Simulation summary

1. Pd₅Bi (Cmme, #67): vdW-DF3-opt1 formation energy from the elements -0.2 eV/atom
2. TaCu₂ (Fd3̄m, #227): PBEsol formation energy from the elements 0.1 eV/atom
3. calcium nickel nitride (CaNiN) (P4₂/mmc, #131): PBEsol formation energy from the elements -0.7 eV/atom
4. Np2Se5 (P42/nmc): PBEsol formation energy from the elements -0.9 eV/atom
5. ordered GeS₀.₄Se₀.₄Te₀.₂ (C2/m, #12): PET-OMat-S (machine-learned potential) formation energy from the elements -0.1 eV/atom
6. AlGaWO₆ (P3̄1c, #163): PBEsol formation energy from the elements -2.3 eV/atom
7. baddeleyite-type TiO2 (P21/c): PBEsol formation energy from the elements -3.1 eV/atom; vs expt.: TiO2 (tetragonal (γ)): formation enthalpy -944 kJ/mol (298 K)
8. Ru2Co3Ni2 (R3m): SevenNet-0 (machine-learned potential) (remark: not the ground state) formation energy from the elements 0.1 eV/atom
9. ordered PtS₁.₅Te₀.₅ (P3m1, #156): LDA (remark: doubtful: it relaxed to a cell whose proportions differ from the given one's by over 8%) formation energy from the elements -0.5 eV/atom
10. LaRuSi2 (Cmcm): r²SCAN formation energy from the elements -0.8 eV/atom
11. La₂Y₃LuO₉ (P3m1, #156): SevenNet-l3i5 (machine-learned potential) formation energy from the elements -3.5 eV/atom
12. C₇Cl₅N (Pc, #7): PET-MAD-S 1.6+D3(BJ) (machine-learned potential) formation energy from the elements 0.1 eV/atom